First-principles data

Ta2V4RhNi (space group Pm, #6) | AM05 (remark: doubtful: it includes the strain energy of another functional's geometry) | energy of mixing from V6RhNi and Ta6RhNi in the Pm-3 structure: 32.62 meV/atom